LaCoSb2 (P4/nmm), (101) surface, 4.0 Å film; PBEsol; density of electronic states g(E) within roughly 0.2 eV on either side of the Fermi level: 0.540 states/eV per atom; largest on-site spin moment: 0.000 μB
Fe-Co-Pt compound FeCoPt (No. 187), (11-20) surface, 4.1 Å film; r2SCAN; density of electronic states g(E) within roughly 0.2 eV on either side of the Fermi level: 0.779 states/eV per atom; spin polarization near the Fermi level: -63.30 %; largest on-site spin moment: 3.203 μB
Nb-Ni compound NbNi3 (No. 166), (0001) surface, 6.4 Å film; HSE12; density of electronic states g(E) within roughly 0.2 eV on either side of the Fermi level: 0.388 states/eV per atom
Fe5Co3 (I4/mmm), (100) surface, 7.9 Å film; r2SCAN; density of electronic states g(E) within roughly 0.2 eV on either side of the Fermi level: 0.471 states/eV per atom; spin polarization near the Fermi level: -49.04 %; largest on-site spin moment: 3.077 μB
Ir-In compound Ir2In3 (No. 164), (0001) surface, 22.0 Å film; PBEsol; density of electronic states g(E) within roughly 0.2 eV on either side of the Fermi level: 0.559 states/eV per atom
SnAs (tin arsenide) (No. 194), (10-10) surface, 6.9 Å film; r2SCAN+D3(BJ) (remark: doubtful); density of electronic states g(E) within roughly 0.2 eV on either side of the Fermi level: 0.372 states/eV per atom
Y-Pd-Al compound Y3PdAl5 (No. 189), (10-10) surface, 18.1 Å film; PBEsol; density of electronic states g(E) within roughly 0.2 eV on either side of the Fermi level: 0.574 states/eV per atom
In2GaTe3 (indium gallium telluride) (No. 139), (1 1 0) surface, 6.1 Å film; r2SCAN (remark: doubtful); density of electronic states g(E) within roughly 0.2 eV on either side of the Fermi level: 0.348 states/eV per atom
GdCrO4 (gadolinium chromium oxide), (110)-cut slab, about 10 Å thick, with Se for the outermost O; r2SCAN (remark: doubtful); density of electronic states g(E) within roughly 0.2 eV on either side of the Fermi level: 0.504 states/eV per atom; spin polarization near the Fermi level: -15.26 %; largest on-site spin moment: 6.740 μB
SbSe2 (R-3m); r2SCAN+rVV10; density of electronic states g(E) within roughly 0.2 eV on either side of the Fermi level: 0.615 states/eV per atom
Ir6Al2B (iridium aluminum boride), (111)-cut slab, about 9 Å thick (on the ordered crystal's own axes), with Ga for the outermost Al; LDA; density of electronic states g(E) within roughly 0.2 eV on either side of the Fermi level: 0.879 states/eV per atom
SrLaTeSe (11-20) surface (No. 160), 6.6 Å film; r2SCAN+rVV10; density of electronic states g(E) within roughly 0.2 eV on either side of the Fermi level: 0.485 states/eV per atom